DFT results

With PBEsol, we obtain for a (10-10)-oriented surface of Al3Hf3NiPt2 (space group P-62m) (6.1 Å slab) an E_surf of 2.30 J m-2. With PBEsol, we obtain for a (101)-oriented surface of CuLi2Sn2 (space group I41/amd) (8.6 Å slab) a work function of 3.72 eV. Calculations on the point defect Si_Sn in strontium stannate (SrSnO3) (space group Cmcm) (on 1 of 6 sublattice sites) with PBEsol yield a substitutional energy of -1.77 eV. Calculations on the point defect O_i⁰ in AgBi2Pd9 (space group P4/mmm) (24-atom supercell, elemental reference states) with r2SCAN yield an E_f of 0.91 eV. With r2SCAN+D3(BJ)-ATM, we obtain for Sb substituting for Mg (site 1 of 2) in Mg2Cd6S3Se5 (space group Cm) (1 in 4) a total spin magnetic moment of the cell of 0.904 Bohr magnetons and a largest on-site spin moment of 0.321 Bohr magnetons. Calculations on a (10-10)-oriented surface of CuNi3Y2 (space group P63/mmc) (13.2 Å slab) with N12 yield a work function of 2.73 eV. With OFR2, we obtain for B8HfNb4Ta (space group C2/m) an electronic density of states near the Fermi level (within about 0.4 eV) of 0.247 states/eV per atom and a mixing enthalpy with respect to Immm HfNb2B4 and Immm TaNb2B4 of -3.078 meV/atom. Calculations on the point defect Sb_P in AlHLiO5P (space group P-1) (on 1 of 4 sublattice sites) with r2SCAN yield a substitutional energy of 5.52 eV. With SevenNet-l3i5 (machine-learned potential), we obtain for the point defect Si_Ga in Cr3GaN (space group R-3m) (on 1 of 7 sublattice sites) a substitutional energy of -0.97 eV. Calculations on a (100)-oriented surface of O6Sr2TiZr (space group I4/m) (11.2 Å slab) with r2SCAN yield an E_surf of 1.21 J m-2. With PBEsol, we obtain for Ga2PdY2 (space group C2/m) (remark: without LO-TO splitting) a highest Γ-point phonon frequency of 220 1/cm. Calculations on a (10-10)-oriented surface of Al3CoNb2 (space group P63/mmc) (8.9 Å slab) with HSE06 yield an electronic density of states near the Fermi level (within about 0.2 eV) of 0.363 states/eV per atom. Calculations on the point defect Va_V⁰ in Ru3V2 (space group I4/mmm) (cell size N_atoms = 25) with r2SCAN yield an average nearest-neighbor outward relaxation at the defect site of -0.037 angstrom and a maximum host-atom displacement Δr_max of 0.107 angstrom. Calculations on vanadium diselenide (VSe2) (space group Cmce) with rVV10 yield a net spin moment of 0.31 Bohr magnetons per atom. With MACE-MPA-0 (machine-learned potential), we obtain for a (001)-oriented surface of MnP-type rhodium germanide (6.5 Å slab) an E_surf of 1.39 J m-2. With HSE06, we obtain for a thin (010)-oriented layer of GaGe3Ti2 (thickness t ≈ 11 Å (ordered-cell indices), Nb substitution at the outermost Ti sites) an electronic density of states near the Fermi level (within about 0.2 eV) of 0.409 states/eV per atom.